Calculated properties

Ta2Se (space group P4/nmm), Zn_Ta (14-fold site), site fraction 1/16 / HSE12s+SOC / DOS within ~0.4 eV of EF 0.406 states/eV per atom
IrBaO5 (space group P-1) / HSE06 hybrid DFT (remark: doubtful: a missing or small moment may come from starting with too little spin, or none) / DOS within ~0.4 eV of EF 0.254 states/eV per atom
InTeS2 (space group R-3m) / SevenNet-l3i5 (machine-learned potential) / elastic constant C11 60.74 GPa / elastic constant C12 46.51 GPa / elastic constant C13 65.23 GPa / elastic constant C33 216.3 GPa / elastic constant C44 -0.68 GPa
PbCuYS3 (space group Pnma), Sb_Pb, site fraction 1/8 / DFT (PBEsol) / net spin magnetic moment per cell 1 μB / maximum site-projected spin moment 0.333 μB
(001) ZrGe3 surface (space group Cmcm), film 11.5 angstroms in thickness / r2SCAN meta-GGA / surface energy 1.0 J m⁻²
(010) AlGa2BAs4 surface (space group Cm), film 9.6 angstroms in thickness / HSE06 hybrid DFT / nearest-neighbor distance averaged over all atoms 2.251 Å / film thickness (nucleus to nucleus) 8.493 Å / minimum distance between any two atoms 2.046 Å
cation-ordered rock-salt NbLi3O4 / r2SCAN meta-GGA / formation energy per atom -2.7 eV atom⁻¹
ordered Sr0.5Ca0.5Si0.75Ge0.25N (space group Pm) / DFT (PBEsol) (remark: doubtful: the cell and its end members may not have kept one structure) / ΔE_mix vs. P21/m SrCaGe2N2 and P21/m SrCaSi2N2 10.63 meV atom⁻¹
Fe2NbBa3O9 (space group P-3m1), La_Ba (site 2 of 2), La doping level: 16.7% / HSE06 hybrid DFT / maximum site-projected spin moment 4.089 μB
(010) AlInTe3 surface (space group P21/c), film 12.2 angstroms in thickness / HSE06 hybrid DFT / E_vac − E_CBM 4.4 eV
MnW2B2 (space group P4/mbm), B_i^{0}, 30-atom simulation cell / DFT (PBEsol) (remark: not the ground state; doubtful: the cells may be in different spin or electronic states, so their differences needn't come from the stated change) / DOS within ~0.4 eV of EF 0.525 states/eV per atom / spin polarization P close to the Fermi level 5.30 % / net spin magnetic moment per cell 5.857 μB
LiCdI3 (space group C2/m), sheet, 1 layer / DFT-LDA / calculated Eg 2.8 eV